First-principles data

We ran LAK on r²SCAN geometries on an O atom (bonded to 1 In, 1 Ga and 1 Zn; 3.70 Å from the defect) at an O vacancy holding two H (charge +2; as one H on metal and a hydroxyl; the missing O was bonded to 2 In and 1 Ga; nearest metals Ga at 1.7 Å, In at 2.0 Å, In at 2.4 Å, Ga at 3.3 Å and Zn at 3.8 Å) in low-density amorphous structure of InGaZnO4 at 4.75 grams per cubic centimetre (remark: such values missed their lab check; a learned potential made the glass) and found that its quadrupole coupling C_Q of ¹⁷O is 5.21 MHz.